Calculated properties

Task: estimate the MACE-MPA-0 (machine-learned potential) result for vanadium dioxide(B) (+2% biaxial strain parallel to (100), zero out-of-plane strain).
Answer: total energy per atom referenced to zero strain 8.746 meV per atom and average of the two in-plane principal stresses (tension taken as positive) 5.615 GPa

Q: What does SevenNet-0 (machine-learned potential) give for SnSiO4 [P2] (-1% biaxial strain in the (001) plane)?
A: The total energy per atom referenced to zero strain is 0.435 meV per atom and the average of the two in-plane principal stresses (tension taken as positive) is -0.444 GPa.

Q: What does LDA give for Sn₅MgO₆ [P4mm] (+1.6% biaxial strain parallel to (001), zero out-of-plane strain)?
A: The total energy per atom referenced to zero strain is 5.186 meV per atom and the average of the two in-plane principal stresses (tension taken as positive) is 2.977 GPa.

Q: What does PBEsol give for ZrSnSe₄ [I4̄] ((110) in-plane biaxial strain of +1.5%)?
A: The total energy per atom referenced to zero strain is 0.989 meV per atom and the average of the two in-plane principal stresses (tension taken as positive) is 0.447 GPa.

Q: What does PET-OMAD-S (machine-learned potential) give for TlSbPBr [R3m] (+1.6% biaxial strain in the (0001) plane)?
A: The total energy per atom referenced to zero strain is 1.758 meV per atom and the average of the two in-plane principal stresses (tension taken as positive) is 0.631 GPa.

Q: What does MACE-MPA-0 (machine-learned potential) give for CdAlGaS₄ [I4̄] ((110) in-plane biaxial strain of -2%)?
A: The total energy per atom referenced to zero strain is 4.861 meV per atom and the average of the two in-plane principal stresses (tension taken as positive) is -1.691 GPa.

Task: estimate the PET-MAD-S 1.6 (machine-learned potential) result for NbRhCoAg [Pmmm] ((001) in-plane biaxial strain of +3%).
Answer: total energy per atom referenced to zero strain 19.92 meV per atom and average of the two in-plane principal stresses (tension taken as positive) 6.935 GPa

Q: What does PET-OMAD-S (machine-learned potential) give for Cd3STe2 [Cm] (-1.2% biaxial strain in the (001) plane)?
A: The total energy per atom referenced to zero strain is 1.969 meV per atom and the average of the two in-plane principal stresses (tension taken as positive) is -0.844 GPa.

Task: estimate the PBE result for Be₄CuAl [F4̄3m] (-4.5% biaxial strain parallel to (110), zero out-of-plane strain) (remark: doubtful).
Answer: total energy per atom referenced to zero strain 44.93 meV per atom

Task: estimate the MACE-MPA-0+D3(BJ) (machine-learned potential) result for TiSnS₃Se [P3m1] ((0001) in-plane biaxial strain of +2.4%).
Answer: total energy per atom referenced to zero strain 11.32 meV per atom and average of the two in-plane principal stresses (tension taken as positive) 3.376 GPa

Task: estimate the MACE-MPA-0 (machine-learned potential) result for CdZn₄O₅ [Cm] ((001) in-plane biaxial strain of +1.6%).
Answer: total energy per atom referenced to zero strain 2.487 meV per atom and average of the two in-plane principal stresses (tension taken as positive) 1.890 GPa

Q: What does MACE-MPA-0 (machine-learned potential) give for Pb₂RuTaO₆ [P4/mmm] (+1% uniaxial deformation along [001])?
A: The total energy per atom referenced to zero strain is 0.707 meV per atom and the uniaxial stress (+ tensile, − compressive) is 1.667 GPa.

Task: estimate the PET-OMAD-S (machine-learned potential) result for In₃AlN₄ [Pm] ((001) in-plane biaxial strain of +1.5%).
Answer: total energy per atom referenced to zero strain 4.858 meV per atom and average of the two in-plane principal stresses (tension taken as positive) 3.635 GPa

Task: estimate the PET-OMat-S (machine-learned potential) result for Sn₃Ge₃N₈ [Pm] (-2.25% biaxial strain parallel to (001), zero out-of-plane strain).
Answer: total energy per atom referenced to zero strain 9.855 meV per atom and average of the two in-plane principal stresses (tension taken as positive) -5.088 GPa

Task: estimate the PBEsol result for Ru₄GeSi₃ [R3] ((0001) in-plane biaxial strain of -4.5%).
Answer: total energy per atom referenced to zero strain 81.52 meV per atom and average of the two in-plane principal stresses (tension taken as positive) -22.39 GPa

Task: estimate the MACE-MPA-0 (machine-learned potential) result for LiFeS₂ [P3̄m1] (shear strain of +1.8% between the [0001] and [11̄00] directions).
Answer: total energy per atom referenced to zero strain 0.480 meV per atom and tangential stress 0.587 GPa